First-principles data

the gas-phase protolysis PtCl2(CO)2 + CH3C(O)OH → Pt(CH3C(O)O)Cl(CO)2 + HCl; r²SCAN-D4//ωB97X-D3(BJ) (remark: the same calculation in ωB97M-V missed its lab check on transition metals' reaction enthalpies; a species has a lower, rearranged form); reaction enthalpy at 298 K: 66.8 kJ/mol
reaction MoO2(acac)2* → MoO(acac)2* + O* on Mo(110) precovered with 9.1 CO per nm², 1.75 nm² cell, acac: acetylacetonate; r²SCAN+rVV10//rev-vdW-DF2 (remark: the same calculation in rev-vdW-DF2 missed its lab check on clean surfaces' barriers; the barrier may be too high, as the path starts above the reactants' lowest state); activation barrier from the adsorbed reactant: 0.71 eV; energy of the transition state relative to the gas-phase reactant: -3.68 eV
β-Si3N4(0001) with NH2 and NH coverages of 6.0 and 6.0 nm⁻², band of the scissor of NH2 bonded to Si (3 modes per cell) at the reacting site before the step N-H* + Si(nPr)Cl3 → N-Si(nPr)Cl2* + HCl, cell area 1.5 nm²; DFT-PBEsol (remark: not checked against measurements; rough, from few k-points); infrared intensity (per cell, summed over both in-plane directions): 24 km/mol
CdTe (F-43m) with Br replacing 3.12% of the Te atoms (4.5×10²⁰ cm⁻³), neutral dopants in a periodic supercell, lattice constants fixed at the undoped r2SCAN+rVV10 values, without SOC; TASK on r²SCAN geometries (remark: the same calculation in HSE06 missed its lab check); calculated change in the band gap on doping (between the host-like band edges): -0.061 eV
aqueous conversion of [Fe(C6H9N3O2)(OH)(H2O)3]²⁺ (octahedral, sextet, ligand bound by 1 carboxyl O and 1 ring N, protonated at amine N and ring N) to [Fe(C6H10N3O2)(OH)2(H2O)3]²⁺ (octahedral, sextet, ligand bound by 1 carboxyl O, protonated at amine N and ring N ×2), balanced by liquid water; ligand, in any protonation state: L-histidinate; LC-ωPBE-D3(BJ)/SMD//B3LYP-D4 with no outer waters (remark: not checked against measurements); standard Gibbs energy change at 25 °C: 6.2 kJ/mol
fluorinated monoclinic ZrO2(-111), with 18.0 F per nm², top Zr atom (originally bonded to 6 F; already out on the surface, 6.4 Å from its lattice site) carrying 2 C2H5 (the surface has 2 F fewer), in a rebuilt form of the surface, 1.33 nm² cell; r²SCAN+rVV10 (remark: the surface has many rebuilt forms, and lower ones may exist; the surface is metastable, as it has a lower form); Bader charge of the Zr atom: 2.44 e; total Bader charge of the ligands: -0.82 e; outward displacement of the Zr atom: -1.25 Å; length of the Zr atom's shortest bond to the surface: 2.10 Å; number of the Zr atom's remaining bonds to the surface: 5
Ru(0001) with no preadsorbed species, band of the umbrella of CH3 bonded to O (one mode per cell) at the reacting site before the step OMe* → O* + CH3* (earlier: OMe is adsorbed alone), cell area 1.0 nm²; DFT-PBEsol (remark: not checked against measurements); infrared intensity (per cell, field normal to the surface): 1.8 km/mol
the gas-phase ligand exchange RuO(CH3)2F2 + Al(CH3)3 → RuO(CH3)3F + Al(CH3)2F; CCSD(T)//ωB97X-D3(BJ) (remark: not checked against measurements); reaction enthalpy at 298 K: -175.7 kJ/mol